Calculated properties

monoclinic C14H18 [P21/c, no. 14]
functional: r2SCAN+rVV10
second-order elastic constant C11: 19.1 GPa
second-order elastic constant C12: 9.9 GPa
second-order elastic constant C13: 7.7 GPa
second-order elastic constant C22: 17.2 GPa
second-order elastic constant C23: 7.1 GPa
second-order elastic constant C33: 18.9 GPa

orthorhombic La3Zn8 [Immm, no. 71]
functional: DFT-r2SCAN
second-order elastic constant C11: 81.0 GPa
second-order elastic constant C12: 44.5 GPa
second-order elastic constant C13: 57.7 GPa
second-order elastic constant C22: 113 GPa
second-order elastic constant C23: 46.3 GPa
second-order elastic constant C33: 102 GPa

tetragonal Ti2CrIr2CuAl2 [P-4m2, no. 115]
functional: DFT-r2SCAN
second-order elastic constant C11: 332 GPa
second-order elastic constant C12: 73.4 GPa
second-order elastic constant C13: 155 GPa
second-order elastic constant C33: 238 GPa
second-order elastic constant C44: 131 GPa
second-order elastic constant C66: 56.2 GPa

monoclinic AgScTe2 [P2/m, no. 10]
functional: r2SCAN+rVV10
second-order elastic constant C44: 9.4 GPa
second-order elastic constant C55: 21.2 GPa
second-order elastic constant C66: 21.1 GPa
second-order elastic constant C15: -0.4 GPa
second-order elastic constant C25: -13.3 GPa
second-order elastic constant C35: -5.9 GPa

orthorhombic La3Ir2Cu2Si4 [Immm, no. 71]
functional: DFT-r2SCAN
second-order elastic constant C44: 72.6 GPa
second-order elastic constant C55: 70.7 GPa
second-order elastic constant C66: 90.4 GPa

hexagonal ScZr2Zn6 [P6/mmm, no. 191]
functional: DFT-r2SCAN
second-order elastic constant C11: 216 GPa
second-order elastic constant C12: 51.8 GPa
second-order elastic constant C13: 67.5 GPa
second-order elastic constant C33: 147 GPa
second-order elastic constant C44: 71.7 GPa

tetragonal BaNb7O9 [P4/mmm, no. 123]
functional: DFT-r2SCAN
second-order elastic constant C11: 493 GPa
second-order elastic constant C12: 96.6 GPa
second-order elastic constant C13: 105 GPa
second-order elastic constant C33: 363 GPa
second-order elastic constant C44: 104 GPa
second-order elastic constant C66: 120 GPa

ScIr2Zn [P4/mmm]
functional: DFT-r2SCAN
second-order elastic constant C11: 274 GPa
second-order elastic constant C12: 142 GPa
second-order elastic constant C13: 183 GPa
second-order elastic constant C33: 226 GPa
second-order elastic constant C44: 94.2 GPa
second-order elastic constant C66: 121 GPa

triclinic SrWON2 [P1, no. 1]
functional: DFT-r2SCAN
second-order elastic constant C11: 329 GPa
second-order elastic constant C12: 104 GPa
second-order elastic constant C13: 82.9 GPa
second-order elastic constant C22: 282 GPa
second-order elastic constant C23: 72.1 GPa
second-order elastic constant C33: 282 GPa

monoclinic MgAlF5 [C2/c, no. 15]
functional: DFT-r2SCAN
second-order elastic constant C11: 252 GPa
second-order elastic constant C12: 27.1 GPa
second-order elastic constant C13: 71.3 GPa
second-order elastic constant C22: 158 GPa
second-order elastic constant C23: 48.7 GPa
second-order elastic constant C33: 179 GPa

monoclinic ZnBeSe2 [Cm, no. 8]
functional: DFT-r2SCAN
second-order elastic constant C11: 141 GPa
second-order elastic constant C12: 31.5 GPa
second-order elastic constant C13: 42.8 GPa
second-order elastic constant C22: 130 GPa
second-order elastic constant C23: 49.0 GPa
second-order elastic constant C33: 128 GPa

orthorhombic Hf2Co2Ga [Immm, no. 71]
functional: DFT-r2SCAN
second-order elastic constant C11: 220 GPa
second-order elastic constant C12: 112 GPa
second-order elastic constant C13: 130 GPa
second-order elastic constant C22: 288 GPa
second-order elastic constant C23: 93.0 GPa
second-order elastic constant C33: 231 GPa

orthorhombic VTe3 [Cmcm, no. 63]
functional: r2SCAN+rVV10
second-order elastic constant C11: 131 GPa
second-order elastic constant C12: 10.6 GPa
second-order elastic constant C13: 26.5 GPa
second-order elastic constant C22: 35.9 GPa
second-order elastic constant C23: 25.4 GPa
second-order elastic constant C33: 148 GPa

tetragonal InSnMoO6 [P42nm, no. 102]
functional: r2SCAN+U
second-order elastic constant C11: 266 GPa
second-order elastic constant C12: 181 GPa
second-order elastic constant C13: 159 GPa
second-order elastic constant C33: 402 GPa
second-order elastic constant C44: 95.2 GPa
second-order elastic constant C66: 188 GPa

NiCr3(PO4)4 [Pm]
functional: r2SCAN+U
second-order elastic constant C44: 69.0 GPa
second-order elastic constant C55: 60.1 GPa
second-order elastic constant C66: 58.2 GPa
second-order elastic constant C15: 0.9 GPa
second-order elastic constant C25: -0.1 GPa
second-order elastic constant C35: 6.0 GPa

orthorhombic Sr8Cu3In4N5 [Immm, no. 71]
functional: DFT-r2SCAN
second-order elastic constant C44: 31.4 GPa
second-order elastic constant C55: 30.2 GPa
second-order elastic constant C66: 25.7 GPa

triclinic ZnFeF5 [P-1, no. 2]
functional: r2SCAN+U
second-order elastic constant C44: 28.9 GPa
second-order elastic constant C55: 45.3 GPa
second-order elastic constant C66: 39.2 GPa
second-order elastic constant C14: -14.9 GPa
second-order elastic constant C15: 12.7 GPa
second-order elastic constant C16: -20.7 GPa

triclinic C12H10CoN8 [P-1, no. 2]
functional: r2SCAN+rVV10
second-order elastic constant C11: 37.6 GPa
second-order elastic constant C12: 15.3 GPa
second-order elastic constant C13: 4.9 GPa
second-order elastic constant C22: 37.7 GPa
second-order elastic constant C23: 9.5 GPa
second-order elastic constant C33: 22.5 GPa

monoclinic MgVSi2O6 [C2/c, no. 15]
functional: r2SCAN+U
second-order elastic constant C46: -6.2 GPa

orthorhombic YMgZn [Pnma, no. 62]
functional: DFT-r2SCAN
second-order elastic constant C44: 23.7 GPa
second-order elastic constant C55: 25.0 GPa
second-order elastic constant C66: 35.0 GPa

trigonal NiPtF6 [P-31c, no. 163]
functional: r2SCAN+U
second-order elastic constant C11: 93.0 GPa
second-order elastic constant C12: 40.0 GPa
second-order elastic constant C13: 53.8 GPa
second-order elastic constant C33: 115 GPa
second-order elastic constant C44: 51.4 GPa
second-order elastic constant C15: 1.2 GPa

Ti3Rh2Pt [Cmmm]
functional: DFT-r2SCAN
second-order elastic constant C11: 271 GPa
second-order elastic constant C12: 179 GPa
second-order elastic constant C13: 160 GPa
second-order elastic constant C22: 271 GPa
second-order elastic constant C23: 160 GPa
second-order elastic constant C33: 313 GPa

orthorhombic La4RuPd3 [Pmm2, no. 25]
functional: DFT-r2SCAN
second-order elastic constant C11: 89.5 GPa
second-order elastic constant C12: 60.9 GPa
second-order elastic constant C13: 48.8 GPa
second-order elastic constant C22: 84.0 GPa
second-order elastic constant C23: 67.1 GPa
second-order elastic constant C33: 95.7 GPa

orthorhombic Ca3Pd3Ge2 [Pnma, no. 62]
functional: DFT-r2SCAN
second-order elastic constant C44: 29.5 GPa
second-order elastic constant C55: 25.8 GPa
second-order elastic constant C66: 27.3 GPa